Calculated properties

* rhombohedral Co$_{3}$PtGeSi$_{3}$ (space group R3, #146): PW91 density of states N(E) averaged over approximately E$_{F}$ ± 0.2 eV 0.460 states/eV per atom
* tetragonal Pb$_{2}$TiNbO$_{6}$ (space group P4/mmm, #123): DFT-r2SCAN density of states N(E) averaged over approximately E$_{F}$ ± 0.2 eV 0.233 states/eV per atom
* Au2CuSn (space group C2/m), at 0.5 GPa: PBE+D3(BJ) density of states N(E) averaged over approximately E$_{F}$ ± 0.2 eV 0.275 states/eV per atom, mean Fermi speed 9.133 10⁵ m/s
* orthorhombic TaNb$_{3}$As$_{2}$P$_{2}$ (space group Pmm2, #25): DFT-r2SCAN density of states N(E) averaged over approximately E$_{F}$ ± 0.2 eV 0.152 states/eV per atom
* trigonal TiS$_{2}$ (space group P$\bar{3}$m1, #164): vdW-DF-cx density of states N(E) averaged over approximately E$_{F}$ ± 0.2 eV 0.168 states/eV per atom, mean Fermi speed 3.130 10⁵ m/s
* W (space group Im-3m): DFT-PBEsol density of states N(E) averaged over approximately E$_{F}$ ± 0.2 eV 0.455 states/eV per atom, mean Fermi speed 8.165 10⁵ m/s
* rhombohedral Sr$_{2}$Hg$_{4}$TlIn (space group R$\bar{3}$m, #166), -3.6% uniaxial deformation along [0001], cell otherwise fixed: DFT-PBEsol density of states N(E) averaged over approximately E$_{F}$ ± 0.2 eV 0.437 states/eV per atom, strain energy 7.466 meV atom⁻¹, uniaxial stress σ (positive in tension) -2.810 GPa
* hexagonal TiSn (space group P6$_{3}$/mmc, #194): rev-vdW-DF2 density of states N(E) averaged over approximately E$_{F}$ ± 0.2 eV 0.463 states/eV per atom, mean Fermi speed 2.525 10⁵ m/s
* trigonal Mo$_{3}$Ru$_{6}$Co (space group P3m1, #156): DFT-r2SCAN density of states N(E) averaged over approximately E$_{F}$ ± 0.2 eV 0.893 states/eV per atom, spin polarisation in the vicinity of the Fermi level -0.69 %, largest local spin magnetic moment μ$_{spin}$ 1.823 μB
* rhombohedral WRuC (space group R3m, #160): DFT-PBEsol density of states N(E) averaged over approximately E$_{F}$ ± 0.2 eV 0.612 states/eV per atom, mean Fermi speed 3.395 10⁵ m/s, intraband plasma frequency ω$_{p}$ (isotropic average) 4.234 eV, basal-plane Drude plasma energy ħω_p 4.865 eV, c-axis unscreened plasma energy 2.539 eV, orientation-averaged ρλ product 10.54 10⁻¹⁶ Ω m²
* trigonal WTaSe$_{2}$Te$_{2}$ (space group P3m1, #156), at a pressure of 8 GPa: rev-vdW-DF2 density of states N(E) averaged over approximately E$_{F}$ ± 0.2 eV 0.609 states/eV per atom
* AlC (space group P63/mmc): vdW-DF2 density of states N(E) averaged over approximately E$_{F}$ ± 0.2 eV 0.489 states/eV per atom, mean Fermi speed 4.703 10⁵ m/s
* rhombohedral BiAs (space group R3m, #160), constrained to the SbAs lattice: DFT-r2SCAN density of states N(E) averaged over approximately E$_{F}$ ± 0.2 eV 0.046 states/eV per atom
* orthorhombic ZnAg$_{7}$ (space group Pmm2, #25): DFT-PBEsol density of states N(E) averaged over approximately E$_{F}$ ± 0.2 eV 0.264 states/eV per atom
* tetragonal CoAgAl$_{2}$ (space group P4/mmm, #123), biaxially strained by -1% in the (001) plane: WC density of states N(E) averaged over approximately E$_{F}$ ± 0.2 eV 0.342 states/eV per atom, spin polarisation in the vicinity of the Fermi level 12.45 %, largest local spin magnetic moment μ$_{spin}$ 0.486 μB
* CaBGeN (space group P4/nmm): optB88-vdW density of states N(E) averaged over approximately E$_{F}$ ± 0.2 eV 0.142 states/eV per atom